| compound | case | functional | remark | bond dissociation energy at 0 K [eV] |
|---|---|---|---|---|
| reaction RhCl(CO)<sub>2</sub>(g) → RhCl(CO)(g) + CO(g) | - | PBE0-D3(BJ)//ωB97X-D3(BJ) | not checked against measurements; a ground state's spin is unsure | 1.93 |
| the gas-phase dissociation WFCl2 → WFCl + Cl | - | B2GP-PLYP-D3(BJ)//ωB97X-D3(BJ) | not checked against measurements; includes a large, rough spin-orbit shift; a ground state's spin is unsure | 4.19 |
| vapor-phase elimination of atomic Cl from CrCl<sub>3</sub> to give CrCl<sub>2</sub> | - | PBE0-D3(BJ)//ωB97X-D3(BJ) | not checked against measurements | 2.95 |
| gas-phase dissociation BH3(NCMe) → BH2(NCMe) + H | NCMe: acetonitrile | B2GP-PLYP-D3(BJ)//ωB97X-D3(BJ) | not checked against measurements | 3.17 |